Calculations on the reaction MoO2Br2 → MoO2Br* + Br* at a full inhibitor layer of acetylacetone (enol) (bound by Hacac + OH* → C5H7O2* + H2O; 3.6 per nm²), less one molecule per cell, on amorphous Al2O3 with 7.2 OH per nm² (1.11 nm² cell, gas at 10 Pa) with transition-state theory on optB88-vdW//r2SCAN+rVV10 (remark: not checked against measurements; a product has no bond to the surface, and might desorb; from a constrained structure, not a true saddle; one patch of a glass that a learned potential made; the product can fall back, so it assumes a further step that takes 1 s; the slab has a lower form; with estimated vibrations) yield a log10 of the net rate per site in s⁻¹ at 250 °C, ignoring competing reactions of -2.0, a log10 of the net rate per site in s⁻¹ at 400 °C, ignoring competing reactions of -4.6 and a log10 of the net rate per site in s⁻¹ at 550 °C, ignoring competing reactions of -6.3. With transition-state theory on r2SCAN+rVV10, we obtain for the reaction RuO4 → RuO4(H)* (in which the surface's Si-H bond parts, with what it took from the surface in brackets) on β-Si3N4(0001) with 6.0 Si-H and 6.0 NH per nm² (1.50 nm² cell, gas at 10 Pa) (remark: this method missed its lab check on sticking probabilities; an electron probably moves on adsorption; the path was followed in a higher electronic state; with estimated vibrations) a log10 of the net rate per site in s⁻¹ at 150 °C, ignoring competing reactions of 2.0, a log10 of the net rate per site in s⁻¹ at 250 °C, ignoring competing reactions of 1.9, a log10 of the net rate per site in s⁻¹ at 350 °C, ignoring competing reactions of 1.8 and a log10 of the net rate per site in s⁻¹ at 450 °C, ignoring competing reactions of 1.8. Calculations on the reaction O-H* + RuO4 → O-RuO3(OH)* at a full inhibitor layer of acetic acid (bound by AcOH + OH* → C2H3O2* + H2O; 3.4 per nm²) on a-SiO<sub>2</sub> with an OH site density of 4.1 sites/nm² (cell footprint 1.45 nm², gas pressure set to 10 Pa) with transition-state theory on rev-vdW-DF2//r2SCAN+rVV10 (remark: not checked against measurements; one patch of a glass that a learned potential made; the product can fall back, so it assumes a further step that takes 1 s; the slab has a lower form; with estimated vibrations) yield a log10 of the net rate per site in s⁻¹ at 150 °C, ignoring competing reactions of -27.6, a log10 of the net rate per site in s⁻¹ at 250 °C, ignoring competing reactions of -24.6 and a log10 of the net rate per site in s⁻¹ at 350 °C, ignoring competing reactions of -22.6. Calculations on the reaction O-H* + HfCpCl3 → O-Hf(C5H5)Cl2* + HCl (HfCpCl3 = trichloro(cyclopentadienyl)hafnium) on TiN(111) with θ(O) = 1 at the next N sites and θ(H) = 1/3 on top of the O (cell footprint 0.93 nm², gas pressure set to 10 Pa) with transition-state theory on r2SCAN+rVV10 (remark: this method missed its lab check on sticking probabilities; a lower path may exist; other bonds change too) yield a log10 of the net rate per site in s⁻¹ at 150 °C, ignoring competing reactions of -0.5, a log10 of the net rate per site in s⁻¹ at 250 °C, ignoring competing reactions of -0.8, a log10 of the net rate per site in s⁻¹ at 350 °C, ignoring competing reactions of -1.0 and a log10 of the net rate per site in s⁻¹ at 450 °C, ignoring competing reactions of -1.1. Calculations on the reaction [I]* + HfCl4 → Cl* + [I]HfCl3* at a full inhibitor layer of iodoethane (bound by EtI → C2H4* + I* + ½ H2; 2.7 per nm²), less one molecule per cell, on bare W(110) (1.48 nm² cell, gas at 10 Pa) with transition-state theory on optB88-vdW//r2SCAN+rVV10 (remark: not checked against measurements; the product can fall back, so it assumes a further step that takes 1 s; the reference layer relaxed to a lower form; with estimated vibrations) yield a log10 of the net rate per site in s⁻¹ at 150 °C, ignoring competing reactions of 3.6, a log10 of the net rate per site in s⁻¹ at 250 °C, ignoring competing reactions of 3.0 and a log10 of the net rate per site in s⁻¹ at 350 °C, ignoring competing reactions of 1.0. Calculations on the reaction Hf(MeCp)2Me(OMe) → C14H19HfO* + H* (by C-H scission; Hf(MeCp)2Me(OMe) = methoxo(methyl)bis(methylcyclopentadienyl)hafnium) at a full inhibitor layer of butylphosphonic acid (bound by BuPO3H2 → PC4H10O3* + ½ H2; 5.7 per nm²) on bare Ru(0001) surface (cell footprint 1.57 nm², gas pressure set to 10 Pa) with transition-state theory on r2SCAN+rVV10 (remark: not checked against measurements; a surface atom is drawn up, over an unknown barrier; from a constrained structure, not a true saddle; the final products' energy is unknown; the reference layer relaxed to a lower form; with estimated vibrations) yield a log10 of the net rate per site in s⁻¹ at 150 °C, ignoring competing reactions of -90.5, a log10 of the net rate per site in s⁻¹ at 250 °C, ignoring competing reactions of -74.1 and a log10 of the net rate per site in s⁻¹ at 350 °C, ignoring competing reactions of -62.9. Calculations on the reaction Mo(CO)6 → Mo(CO)5* + CO* at a full inhibitor layer of butyl(dimethylamino)dimethylsilane (bound by SiMe2(nBu)(NMe2) → SiC8H20N* + ½ H2; 2.0 per nm²), less one molecule per cell, on bare Mo(110) surface (cell footprint 1.54 nm², gas pressure set to 10 Pa) with transition-state theory on optB88-vdW//r2SCAN+rVV10 (remark: not checked against measurements; with estimated vibrations) yield a log10 of the net rate per site in s⁻¹ at 150 °C, ignoring competing reactions of 4.2, a log10 of the net rate per site in s⁻¹ at 250 °C, ignoring competing reactions of 4.2 and a log10 of the net rate per site in s⁻¹ at 350 °C, ignoring competing reactions of 4.1. Calculations on the reaction Ru(chd)(CO)3 → RuC8H7O2* + H* + CO* (in which further bonds part too; Ru(chd)(CO)3 = tricarbonyl(1,3-cyclohexadiene)ruthenium) on bare Cu(111) (0.88 nm² cell, gas at 10 Pa) with transition-state theory on r2SCAN+rVV10 (remark: this method missed its lab check on sticking probabilities; a lower, reacted state exists; assumes that the H is carried off; other bonds change too; with estimated vibrations) yield a log10 of the net rate per site in s⁻¹ at 150 °C, ignoring competing reactions of 0.5, a log10 of the net rate per site in s⁻¹ at 250 °C, ignoring competing reactions of 0.4, a log10 of the net rate per site in s⁻¹ at 350 °C, ignoring competing reactions of 0.3 and a log10 of the net rate per site in s⁻¹ at 450 °C, ignoring competing reactions of 0.3.